Simulation summary

Task: estimate the HISS result for a (110)-oriented Ca₄Mg surface (I4/m, #87) (13.6 Å film).
Answer: work function Φ 2.87 eV

Task: estimate the DFT-PBEsol result for RhCo₄Ga₅ (P4/mmm, #123).
Answer: a-axis lattice constant 2.885 Å, c-axis lattice parameter 14.25 Å, ρ 9.621 g/cm^3, ⟨dNN⟩ 2.475 Å and shortest interatomic distance 2.459 Å

Q: What does DFT-r2SCAN give for CaCu₃Si₂Ge₂O₁₂ (C2/m, #12)?
A: The bulk modulus is 254 GPa.

Q: What does DFT-PBEsol give for MgY₃Ir₂RhZn₂ (Amm2, #38)?
A: The density of states N(E) averaged over approximately EF ± 0.4 eV is 0.497 states/eV per atom.